Task: estimate the r²SCAN+rVV10 result for C12H36AgBiI12N4 [P-1].
Answer: elastic constant C11 23.8 GPa, elastic constant C12 8.5 GPa, elastic constant C13 6.9 GPa, elastic constant C22 20.9 GPa, elastic constant C23 13.5 GPa and elastic constant C33 21.2 GPa

Task: estimate the r²SCAN+rVV10 result for Ag2ZnAlSe4 [I-4].
Answer: elastic constant C16 0.1 GPa

Task: estimate the DFT-r2SCAN result for BaEr2ZnO5 [Pnma].
Answer: elastic constant C11 260 GPa, elastic constant C12 75.4 GPa, elastic constant C13 106 GPa, elastic constant C22 320 GPa, elastic constant C23 73.1 GPa and elastic constant C33 228 GPa

Task: estimate the r²SCAN+rVV10 result for La4SnBiSe2 [P2/m].
Answer: elastic constant C46 19.7 GPa

Task: estimate the DFT-r2SCAN result for Nb5Pt3 [Cmmm].
Answer: elastic constant C44 92.0 GPa, elastic constant C55 107 GPa and elastic constant C66 115 GPa

Task: estimate the DFT-r2SCAN result for Ca3Ga3Al2 [Cmcm].
Answer: elastic constant C44 40.4 GPa, elastic constant C55 44.4 GPa and elastic constant C66 43.3 GPa

Task: estimate the DFT-r2SCAN result for Pd5P2 [C2/c].
Answer: elastic constant C46 10.4 GPa

Task: estimate the DFT-r2SCAN result for LaAgAl4Ge2 [R-3m].
Answer: elastic constant C11 154 GPa, elastic constant C12 48.6 GPa, elastic constant C13 45.1 GPa, elastic constant C33 152 GPa, elastic constant C44 43.9 GPa and elastic constant C14 13.2 GPa

Q: What does r²SCAN+rVV10 give for Ba2CaSb2 [P21/c]?
A: The elastic constant C46 is 1.7 GPa.

Task: estimate the DFT-r2SCAN result for alumina (Al2O3) [R-3].
Answer: elastic constant C11 491 GPa, elastic constant C12 135 GPa, elastic constant C13 76.5 GPa, elastic constant C33 367 GPa, elastic constant C44 101 GPa and elastic constant C14 7.6 GPa

Task: estimate the DFT-r2SCAN result for Sc2HfIr3 [P4/mmm].
Answer: elastic constant C11 303 GPa, elastic constant C12 96.4 GPa, elastic constant C13 139 GPa, elastic constant C33 275 GPa, elastic constant C44 83.7 GPa and elastic constant C66 75.5 GPa

Q: What does r²SCAN+rVV10 give for CH6N8O5 [P21/m]?
A: The elastic constant C46 is 0.2 GPa.

Q: What does DFT-r2SCAN give for YNiZn4 [P-6m2]?
A: The elastic constant C11 is 164 GPa, the elastic constant C12 is 72.2 GPa, the elastic constant C13 is 67.8 GPa, the elastic constant C33 is 201 GPa and the elastic constant C44 is 56.1 GPa.

Q: What does DFT-r2SCAN give for CaIrZn [Imma]?
A: The elastic constant C44 is 50.2 GPa, the elastic constant C55 is 62.9 GPa and the elastic constant C66 is 34.3 GPa.

Q: What does DFT-r2SCAN give for V6Rh5Pt [Immm]?
A: The elastic constant C44 is 131 GPa, the elastic constant C55 is 181 GPa and the elastic constant C66 is 133 GPa.

Task: estimate the DFT-r2SCAN result for Nb3Mo7 [C2/m].
Answer: elastic constant C46 21.1 GPa

Task: estimate the r²SCAN+rVV10 result for antimony selenide (Sb2Se3) [P21/c].
Answer: elastic constant C44 11.4 GPa, elastic constant C55 24.4 GPa, elastic constant C66 7.8 GPa, elastic constant C15 -0.2 GPa, elastic constant C25 1.0 GPa and elastic constant C35 -0.9 GPa

Q: What does DFT-r2SCAN give for NbCo [Cmcm]?
A: The elastic constant C11 is 285 GPa, the elastic constant C12 is 101 GPa, the elastic constant C13 is 156 GPa, the elastic constant C22 is 348 GPa, the elastic constant C23 is 141 GPa and the elastic constant C33 is 293 GPa.

Q: What does r²SCAN+U give for weberite-type Na2NiGaF7?
A: The elastic constant C44 is 47.1 GPa, the elastic constant C55 is 30.7 GPa and the elastic constant C66 is 40.7 GPa.

Q: What does DFT-r2SCAN give for CaMgPtIn [Amm2]?
A: The elastic constant C11 is 101 GPa, the elastic constant C12 is 62.4 GPa, the elastic constant C13 is 40.5 GPa, the elastic constant C22 is 92.9 GPa, the elastic constant C23 is 44.1 GPa and the elastic constant C33 is 90.2 GPa.

Task: estimate the DFT-r2SCAN result for Zr4TaC4 [I4/m].
Answer: elastic constant C11 403 GPa, elastic constant C12 88.0 GPa, elastic constant C13 121 GPa, elastic constant C33 359 GPa, elastic constant C44 108 GPa and elastic constant C66 156 GPa

Q: What does DFT-r2SCAN give for ScHf3Co4 [Pmmm]?
A: The elastic constant C44 is 86.6 GPa, the elastic constant C55 is 80.1 GPa and the elastic constant C66 is 79.5 GPa.

Task: estimate the r²SCAN+U result for UGeO4 [I41/a].
Answer: elastic constant C16 24.5 GPa

Task: estimate the DFT-r2SCAN result for Ti3Ga2Al [Cmmm].
Answer: elastic constant C44 119 GPa, elastic constant C55 120 GPa and elastic constant C66 74.1 GPa